Computed values

formula	case	theory	remark	result
HfO2/SiO2 on Si(110)	O atom (bonded to 2 Si at 1.60 Å with an angle of 153°; 2.3 Å from the defect's centre; 1.9 Å into the amorphous SiO2 from the SiO2/HfO2 interface nearest the channel's lower face) at interstitial H (charge -1; 0.6 Å into the amorphous SiO2 from the SiO2/HfO2 interface nearest the channel's lower face) in a stack	PBEsol ΔSCF on HSE06 geometries	atoms' shifts narrowly missed their lab check; one small model of the interface	O 1s binding energy shift with respect to the average peak position within the amorphous SiO2 on top of the channel without the defect -0.49 eV; initial-state effect on the O 1s core-level shift relative to the mean O 1s line of pristine amorphous SiO2 on the channel's upper face -0.65 eV; final-state part of the O 1s CLS referenced to the defect-free amorphous SiO2 mean line on the channel's upper face 0.16 eV
cuprite (Cu2O)	pair made of Zn substituting for Cu and an O vacancy (Zn_Cu–V_O), charge -1, atom: O with 3 Cu at 1.84 to 1.86 Å and 1 Zn at 2.01 Å, 2.0 Å from the defect	r2SCAN ΔSCF	such values missed their lab check; less sure, as charge may have moved towards the hole	O 1s core-level shift relative to the perfect crystal -0.95 eV; final-state contribution to the O 1s core-level shift relative to the perfect crystal -0.27 eV
amorphous ZrO2 on an amorphous Al2O3 substrate	O atom (bonded to 3 Zr at 2.12 to 2.25 Å; 2.8 Å from the defect's centre; 4.2 Å into the amorphous ZrO2 from the interface) at an O vacancy (charge 0; 5.5 Å into the amorphous ZrO2 from the interface) in a stack	r2SCAN ΔSCF on HSE06 geometries	atoms' shifts narrowly missed their lab check; one small model of the interface	O 1s core-level shift with respect to the mean binding energy in the interior of a-ZrO2 without the defect -0.28 eV
amorphous In-Ga-O with In:Ga = 3:1	O atom (neighbours In at 2.05 Å (which has 5 O), In at 2.08 Å (5 O), In at 2.12 Å (6 O)), defect-free quenched configuration #5	HSE06 ΔSCF on r2SCAN geometries	not checked against measurements; a learned potential made the glass	ΔE_B(O 1s) with respect to the pristine-film O average -0.27 eV
Hf0.5Zr0.5O2 (orthorhombic, (100) orientation) on SiO2 (amorphous)	O atom (bonded to 2 Si at 1.69 to 1.70 Å, 1 Hf at 2.52 Å and 1 Zr at 2.79 Å; 2.8 Å from the defect's centre; 0.4 Å into the amorphous SiO2 from the interface) at an O vacancy with added Cl (charge +1; 0.1 Å into the amorphous SiO2 from the interface) in a stack	HSE06 ΔSCF	atoms' shifts narrowly missed their lab check; one small model of the interface; the alloy is an ordered stand-in; includes this model's interface dipole	O 1s core-level binding-energy shift relative to the mean line inside the defect-free orthorhombic Hf0.5Zr0.5O2 2.41 eV
amorphous Ga-Zn oxide (Ga:Zn = 5:1)	O atom (neighbours Ga at 1.81 Å (which has 3 O), Zn at 1.89 Å (4 O), Ga at 2.00 Å (5 O); 2.78 Å from the defect) at an O vacancy holding one H (charge +1; as H on metal; the missing O was bonded to 3 Ga; nearest metals Ga at 1.6 Å, Ga at 2.0 Å, Ga at 3.0 Å, Ga at 3.1 Å and Zn at 3.3 Å)	LAK ΔSCF on r2SCAN geometries	not checked against measurements; a learned potential made the glass; includes a lasting rearrangement of the glass; without the cell's charged background, about 0.2 eV higher per unit of positive charge	ΔE_B(O 1s) with respect to the pristine-film O average -0.58 eV
hydroxylated monoclinic HfO2(-111) surface (2.3 terminal OH/nm², 2.3 bridging OH/nm²)	O atom (in C8H19HfO3; bonded to C and Hf) of the adsorbed product of the step O-Hf(OtBu)3* + H2O → O-Hf(OH)(OtBu)2* + tBuOH (earlier: Hf(OtBu)4 binds at O-H and loses OtBu as tBuOH), adsorbate coverage of 0.76 per nm²	r2SCAN ΔSCF on r2SCAN+rVV10 geometries	not checked against measurements; the product may have lower forms	core-level O 1s binding-energy shift (relative to O bonded to C and Hf in gaseous Hf(OtBu)4) 0.06 eV; initial-state part of the O 1s shift (relative to O bonded to C and Hf in gaseous Hf(OtBu)4) 0.92 eV; final-state (screening) part of the O 1s shift (relative to O bonded to C and Hf in gaseous Hf(OtBu)4) -0.86 eV
amorphous Al2O3 on an amorphous InGaZnO4 substrate	O atom (bonded to 3 Al at 1.77 to 1.88 Å; 4.1 Å from the defect's centre; 3.7 Å into the amorphous Al2O3 from the interface) at an O vacancy with added 2 F (charge 0; 2.4 Å into the amorphous Al2O3 from the interface) in a stack	HSE06 ΔSCF	atoms' shifts narrowly missed their lab check; one small model of the interface	O 1s core-level shift with respect to the mean binding energy in the interior of a-Al2O3 without the defect 0.51 eV
clean p(2×2)-reconstructed Si0.5Ge0.5(100) surface with asymmetric dimers	O atom (bonded to C) of intact adsorbed CO2, adsorbate coverage of 0.82 per nm²	PBEsol ΔSCF on r2SCAN+rVV10 geometries	not checked against measurements; one random arrangement of the alloy; less sure, as electrons probably drifted into a level that the hole pulls down	O 1s binding energy shift relative to O bonded to C in gas-phase CO2 -5.30 eV
amorphous In-Ga-Zn-O (In:Ga:Zn = 10:1:1)	O atom (neighbours In at 2.13 Å (which has 6 O), In at 2.16 Å (6 O), In at 2.28 Å (6 O), In at 2.30 Å (6 O)), defect-free quenched configuration #6	r2SCAN ΔSCF	not checked against measurements; a learned potential made the glass	ΔE_B(O 1s) with respect to the pristine-film O average -0.31 eV
clean (0001) surface of hexagonal La2O3	O atom (in CHO2; bonded to C, and to 2 La of the surface) of reacted HCOOH (split into CHO2 (on La) and H (on O)), adsorbate coverage of 0.83 per nm²	r2SCAN ΔSCF on r2SCAN+rVV10 geometries	its lab check passed, but had no case like this; the substrate's O line converged slowly; other products may be lower; a little less sure, as it converged slowly	O 1s relative binding energy (substrate line set to zero) 3.19 eV; O 1s core-level shift from the substrate line (final-state part only) 1.56 eV
(001)Si/SiO2 structure (model no. 2)	O atom (bonded to 2 Si at 1.62 Å with an angle of 132°; 3.2 Å from the defect's centre; 4.8 Å into the amorphous SiO2 from the other interface) at interstitial H (charge -1; 3.8 Å into the amorphous SiO2 from the interface) in a stack	r2SCAN ΔSCF on HSE06 geometries	atoms' shifts narrowly missed their lab check; one small model of the interface	O 1s core-level shift (CLS) referenced to the same atom in the defect-free cell -0.51 eV
amorphous Al2O3 on an amorphous SiO2 substrate	O atom (bonded to 1 Si at 1.68 Å and 2 Al at 1.89 to 1.91 Å; 2.6 Å from the defect's centre; 0.2 Å into the amorphous SiO2 from the interface) at an O vacancy with added H (charge +1; 1.1 Å into the amorphous Al2O3 from the interface) in a stack	HSE06 ΔSCF	atoms' shifts narrowly missed their lab check; one small model of the interface; includes this model's interface dipole	O 1s core-level shift with respect to the mean binding energy in the interior of a-Al2O3 without the defect 1.33 eV
Al2O3/GaN(0001) interface	O atom (bonded to 2 Al at 1.75 to 1.85 Å and 1 Ga at 1.96 Å; 3.9 Å from the defect's centre; 1.1 Å into the amorphous Al2O3 from the interface at the Ga face (0001) of GaN) at an N vacancy (charge +3; 1.5 Å into the GaN from the interface at the Ga face (0001) of GaN) in a stack	r2SCAN ΔSCF on HSE06 geometries	atoms' shifts narrowly missed their lab check; one small model of the interface; the glass has partly ordered; includes a wider rearrangement of the stack; atoms move off their sites	O 1s core-level shift (CLS) referenced to the same atom in the defect-free cell 1.82 eV
TiN(111)/o-Hf0.5Zr0.5O2/TiN(111) capacitor	O atom (bonded to 1 Zr at 2.02 Å and 3 Ti at 2.09 to 2.11 Å; 3.0 Å from the defect's centre; 1.1 Å outside the electrode's outer plane that the polarization points towards) at interstitial N (1.4 Å outside the electrode's outer plane that the polarization points towards) in a stack	PBEsol ΔSCF on r2SCAN geometries	atoms' shifts narrowly missed their lab check; one small model of the interface; the stack's own moments are left out; the shift's zero is unsure by a few tenths of an eV	O 1s CLS referenced to the mean line 3 to 5.5 Å from the electrode in the orthorhombic Hf0.5Zr0.5O2 without the defect -0.35 eV; initial-state part of the O 1s shift (relative to the mean line 3 to 5.5 Å from the metal in the orthorhombic Hf0.5Zr0.5O2 without the defect) -0.02 eV; final-state (screening) part of the O 1s shift (relative to the mean line 3 to 5.5 Å from the metal in the orthorhombic Hf0.5Zr0.5O2 without the defect) -0.33 eV
amorphous In-Ga-Zn oxide (In:Ga:Zn = 2:1:3)	O atom (neighbours Ga at 1.82 Å (which has 4 O), Zn at 1.99 Å (4 O), Zn at 2.04 Å (5 O), Zn at 2.23 Å (5 O)), defect-free, quenched sample 5	LAK ΔSCF on r2SCAN geometries	not checked against measurements; a learned potential made the glass	ΔE_B(O 1s) with respect to the pristine-film O average 0.28 eV